Calculated properties

Within r²SCAN, a regular Si-Si bond with added F near the interface of SiO2 on Si(001) (0.2 Å into the a-SiO2 from interface 2) (remark: one site in one model; a metastable level in HSE06; the passivant doesn't stay bonded at the defect; the same calculation in HSE06 missed its lab check) is found to have a transition level above valence band of Si (+1/0) of 0.40 eV and a transition level above valence band of Si (0/-1) of 0.25 eV.